Compound & Space group & Method & Result \\
\hline
AlZn₁₆Cd₁₅PTe₃₁ & P1, No. 1 & HSEsol & cell volume per atom 30 Å³/atom \\
Eu₄La₅Ca₂K & P3̄m1, No. 164 & r2SCAN+rVV10 & crystal density 4.79 g/cm3; energy relative to the most stable decomposition products 36 meV per atom; E_coh per atom 2.97 eV per atom; N(EF) 1.09 per eV per atom \\